First-principles data

DFT (r2SCAN) gives phosphorus in silicon (001) strained by −4% and exposed to tellurium at Δμ = −0.35 eV a surface energy γ of 0.614 J/m2, a mean surface stress of -2.27 N/m, a distance to the nearest boundary in the phase diagram of 0.72 eV and an energy of segregation of -0.736 eV.